compound  functional  remark  relative energy of substitutional Cl, referenced to the most stable Cl state there [eV]  relative stability of the Cl_Cu–V_Cu pair (energy above the most stable Cl state there) [eV]  Cl interstitial(cy) energy relative to the Cl ground-state configuration there [eV]
Cl diffusion along the Σ17 (410)[001] symmetric tilt grain boundary in fcc Cu  DFT (PBEsol)  the same calculation in r2SCAN missed its lab check  0.22  0.00  0.40